Simulation summary

With ωB97M-V/SMD//B3LYP-D4 with no outer waters, we obtain for [TeO$_{2}$(H$_{3}$SiO$_{4}$)(OH)$_{3}$]2- (solvent: water) (octahedral, singlet, ligand bound by 1 O, protonated at O ×3; ligand, in any protonation state: silicate) a Wiberg bond index (WBI) for Te–O(ligand) of 0.44, a smallest Wiberg bond order between Te and an oxo ligand of 0.81, a highest WBI among the Te–oxo bonds of 0.82, a smallest WBI between Te and coordinated OH⁻ of 0.51 and a largest Te–O(hydroxo) Wiberg bond index of 0.54.